Simulation summary

At the HSE06 hybrid DFT level, the (100) surface of ZrNi2Cu [I4/mmm] (7.6 Å film) shows a calculated band gap of 0.00 eV.